With HSE06-D3(BJ)//r²SCAN+rVV10, we obtain for the reaction O-H* + Hf(NMe2)4 → O-Hf(NMe2)3* + HNMe2 (Hf(NMe2)4 = tetrakis(dimethylamido)hafnium) at a full inhibitor layer of 1-hexyne (bound by BuCCH + OH* → C6H9* + H2O; 5.0 per nm²), less one molecule per cell, on amorphous HfO$_{2}$ surface bearing 6.7 OH groups per nm² (1.19 nm² surface unit cell) (remark: not checked against measurements; a surface atom is drawn up, over an unknown barrier; one patch of a glass that a learned potential made) a reaction energy to the adsorbed products, relative to the separated reactants of 0.00 eV.